Simulation summary

tetragonal ReNF₄ (I4)
functional: r2SCAN+rVV10
net magnetization: 0.00 Bohr magnetons per atom

Li7ZrN2 (P-3m1)
functional: r²SCAN
theoretical density: 1.70 g/cc
decomposition energy (negative if stable): 81 meV/atom
cohesion energy: 3.21 eV atom⁻¹
electronic density of states at the Fermi level N(EF): 0.26 per eV per atom

cubic LiIr (Pm3̄m)
functional: PBE
theoretical density: 13.64 g/cc
cohesion energy: 4.31 eV atom⁻¹
electronic density of states at the Fermi level N(EF): 0.94 per eV per atom

hexagonal WB₃P₅ (P6₃mc)
functional: HSE06
HSE06 bulk modulus: 172 GPa
modulus of rigidity from HSE06: 146 GPa
modulus of elasticity (HSE06): 342 GPa

orthorhombic Cs₂TlNbTe₄ (Fddd)
functional: r2SCAN+rVV10
net magnetization: 0.00 Bohr magnetons per atom

orthorhombic VMo (Cmmm)
functional: r²SCAN
atomic volume: 14.4 A^3/atom

monoclinic MnFeO₃(OH) (Pc)
functional: r2SCAN+U
shear modulus: 108 GPa
Young's modulus of elasticity: 272 GPa

Ba4ZrTi3O12 (P4mm)
functional: r²SCAN
theoretical density: 6.00 g/cc
decomposition energy (negative if stable): 5 meV/atom
cohesion energy: 6.55 eV atom⁻¹

monoclinic cesium chromium trichloride (Cc)
functional: r2SCAN+U
largest altermagnetic band splitting: 0.14 eV
average AM spin splitting: 0.047 eV
E(lowest non-altermagnetic order) − E(lowest altermagnetic order): 12.4 meV per magnetic atom

tetragonal Mn₂Ni₄CuAl (I4/mmm)
functional: r²SCAN
ΔEf: -0.30 eV atom⁻¹

rhombohedral Ni₃Cu (R3̄m)
functional: r²SCAN
ΔEf: 0.06 eV atom⁻¹

V3WMn8Al2Si2 (P4/mmm), double counting: fixed, kelvin: 600
functional: PBEsol+DMFT at 600 K with a fixed double counting, paramagnetic
Eg (DMFT, paramagnetic): 0.0 eV
DMFT mass enhancement: 1.6
DMFT-calculated electronic heat capacity coefficient per f.u.: 58.4 mJ/(mol K²)
maximum persistent local magnetic moment along one axis in the paramagnetic state (DMFT): 0.5 Bohr magnetons
largest single-axis instantaneous local moment from dynamical mean-field theory: 1.94 Bohr magnetons

cubic Rh₂BeGe (Fm3̄m)
functional: r²SCAN
theoretical density: 9.77 g/cc
decomposition energy (negative if stable): 52 meV/atom
cohesion energy: 5.23 eV atom⁻¹
electronic density of states at the Fermi level N(EF): 0.28 per eV per atom

monoclinic Mn₈CoGa (Pc)
functional: r²SCAN
atomic volume: 14.0 A^3/atom

MnF3 (R-3c)
functional: r²SCAN
ΔEf: -2.84 eV atom⁻¹
experimental value: MnF3 (C2/c): formation enthalpy = -1071.1 kJ/mol, or -2.7753 eV/atom (298 K)

tetragonal SrYCuCoO₅ (P4mm)
functional: r²SCAN
theoretical density: 5.76 g/cc
cohesion energy: 5.48 eV atom⁻¹